Simulation summary

* scandium iridium arsenide (Sc4Ir7As6) in Im-3m: r2SCAN shear modulus 66 GPa, Young's modulus 178 GPa
* CaMg3(TeO3)4 in P-1: r2SCAN shear modulus 53 GPa, Young's modulus 131 GPa